Q: What does r2SCAN+rVV10 give for the reaction O-InMe2* + H2O → O-InMe(OH)* + CH4 (co-reactant's ligand exchange; following O-H* + InMe3 → O-InMe2* + CH4; the grafted In is bonded to one O and one OH of the surface) on hydroxylated α-cristobalite SiO2(101) with 4.9 single silanols per nm² (1.63 nm² cell) (remark: this method missed its lab check on barriers)?
A: The activation barrier relative to the adsorbed state is 1.11 eV, the ETS relative to separated reactants is 0.29 eV and the reverse barrier from the adsorbed products is 1.45 eV.